SiO2(101) surface (α-cristobalite) bearing 4.9 OH/nm² as single silanols, reaction O-Sb(OEt)2* + H2S → O-Sb(OEt)(SH)* + EtOH (co-reactant's ligand exchange; following O-H* + Sb(OEt)3 → O-Sb(OEt)2* + EtOH; the grafted Sb is bonded to one O of the surface), 1.63 nm² cell | transition-state theory on ωB97M-V//r²SCAN+rVV10 with a CCSD(T) cluster correction (remark: r2SCAN+rVV10 missed its lab check on barriers) | log rate (base 10, s⁻¹ per free site) with the gas at 1 Torr as the initial state, at 100 °C -1.3 | log rate (base 10, s⁻¹ per free site) with the gas at 1 Torr as the initial state, at 200 °C -0.7 | log rate (base 10, s⁻¹ per free site) with the gas at 1 Torr as the initial state, at 300 °C -0.3 | log rate (base 10, s⁻¹ per free site) with the gas at 1 Torr as the initial state, at 400 °C 0.0 | log10 k (s⁻¹) for barrier crossing from the adsorbed state, 100 °C 3.9 | log10 k (s⁻¹) for barrier crossing from the adsorbed state, 200 °C 5.5